Computed values

At the LAK on r²SCAN geometries level, Ge-doped 4H-SiC (P6₃mc, 0.781% of Si sites substituted, 3.8×10²⁰ cm⁻³) (periodic neutral impurity centers of 3m symmetry, hexagonal site with a first shell of 4 C, pristine r2SCAN lattice vectors, non-SOC calculation) (remark: not checked against measurements; another form is close in energy, and other methods may prefer it) shows a band velocity relative to the undoped band's (corrected for the array's band folding, conduction band, at the level that one electron per dopant would reach) of 0.99, a spectral weight kept by the unfolded band (conduction band, at the level that one electron per dopant would reach) of 100 %, a share of the band on Ge (conduction band, at the level that one electron per dopant would reach) of 0.4 % and a share of the band on the replaced atom before doping (conduction band, at the level that one electron per dopant would reach) of 0.6 %.

At the r²SCAN on r²SCAN+rVV10 geometries level, an N atom (in C6H19N2Si, which has no bond to the surface; bonded to H, 2 C and Si; donating an H bond to O) of reacted SiMe2(NMe2)2 (turned into C6H19N2Si (with H from the slab, with no bond to the surface)) on TiN(111) slab capped by a complete O plane in place of the next N plane, with one O–H bond per three capping O atoms (adsorbed at a surface density of 1.08 × 10¹⁴ per cm²) (remark: an idealized termination; other products may be lower) shows a Bader charge of N (ground state) of -1.45 e.

At the r²SCAN level, antipolar orthorhombic (Pbca) ZrO2 doped with 6.25 cat.% Si (σ = 0, single SQS configuration, Zr30Si2O64) (remark: not checked against measurements) shows a shortest edge of the pseudocubic cell of 5.029 Å, a middle edge of the pseudocubic cell of 5.095 Å and a longest edge of the pseudocubic cell of 5.226 Å.

According to r²SCAN, In hopping between interstitial positions in ZnO (path: the lowest for long-range travel within one plane, charge +3) (remark: depends on the cell's size; not checked against measurements) has a migration barrier at a hydrostatic volume change of -1.5% of 1.376 eV, a migration barrier at a hydrostatic volume change of +1.5% of 1.380 eV, a migration barrier at -2% biaxial strain in the (001) plane of 1.286 eV, a migration barrier at +2% biaxial strain in the (001) plane of 1.457 eV, a migration barrier at -1% strain under uniaxial stress along [100] in the most favourable orientation of 1.364 eV and a migration barrier at +1% strain under uniaxial stress along [100] in the most favourable orientation of 1.378 eV.

At the ωB97X-D3(BJ) level, gaseous CrMe2⁻ (sextet, anion of: dimethylchromium) shows a Hirshfeld charge on the Cr atom of 0.06 e, a Hirshfeld charge on each methyl ligand of -0.53 e, a Hirshfeld spin population on the Cr atom of 4.76 and a Hirshfeld spin population on each methyl ligand of 0.12.

According to transition-state theory on ωB97M-V//PBE0-D3(BJ), the gas-phase reaction SbH2(OEt) → SbH + EtOH (remark: not checked against measurements; the products need a change of spin) has a log10 of the high-pressure rate constant in s⁻¹ (200 °C) of -8.5, a log10 of the high-pressure rate constant in s⁻¹ (300 °C) of -4.7 and a log10 of the high-pressure rate constant in s⁻¹ (400 °C) of -1.9.

According to ωB97M-V//ωB97X-D3(BJ), the gas-phase dissociative ionization e⁻ + Mo(allyl)3 → Mo(allyl)2⁺ + allyl + 2 e⁻ (remark: not checked against measurements) has a thermochemical threshold energy at 0 K of 8.86 eV.

According to LDA on r²SCAN+rVV10 geometries, a substrate-free Hf0.5Zr0.5O2 film 5 cation layers thick, cut parallel to the (101) plane of the tetragonal P42/nmc crystal (indexed with a = 3.6 Å, b = 3.6 Å, c = 5.2 Å, alternating Hf/Zr planes, +3% in-plane biaxial strain, unpassivated) (remark: not checked against measurements) has an energy of the equally strained crystal that it was cut from relative to the bulk monoclinic (P21/c) phase without strain of 154.5 meV per cation.

At the LDA level, antipolar orthorhombic Pbca Hf0.5Zr0.5O2 with a calcium cation fraction of 3.12% and a compensating oxygen-vacancy concentration of 1.56% of O sites (+1% biaxial strain relative to the polar phase's (001) plane, lowest-energy orientation for this phase, one Zr16Hf15CaO63 SQS cell) (remark: not checked against measurements) shows a shortest edge of the pseudocubic cell of 4.942 Å, a middle edge of the pseudocubic cell of 5.051 Å and a longest edge of the pseudocubic cell of 5.251 Å.

At the rev-vdW-DF2 level, the reaction Ir(EtCp)(chd)* → Ir(cyclo[CH2CHCHCHCHCH])(EtCp)* + H* on Ir(111) precovered with 7.4 O per nm² (1.61 nm² cell, chd: 1,3-cyclohexadiene) (remark: this method missed its lab check on clean surfaces' barriers; it binds differently on the clean surface) shows an energy of the transition state less that on the clean surface, both relative to the gas of 0.07 eV.

According to rev-vdW-DF2//r²SCAN+rVV10, the reaction [C6H12BO2]* + MoCl5 → Cl* + [C6H12BO2]MoCl4* at a full inhibitor layer of pinacolborane (bound by HBpin → BC6H12O2* + ½ H2; 2.6 per nm²) on bare Mo(110) (1.54 nm² cell) (remark: not checked against measurements; from a constrained structure, not a true saddle) has a transition-state energy (relative to the separated reactants) of 1.92 eV.

According to PW6B95-D3(BJ)//ωB97X-D3(BJ), an oxidative-addition intermediate for Ru(CH2CHCH2)2(g) + SiH2Cl2(g) → RuH(CH2CHCH2)2(SiHCl2)(g) (singlet, with both the reactant and the product bonds) (remark: not checked against measurements) has an enthalpy at 298 K relative to the separated reactants of -161.4 kJ/mol.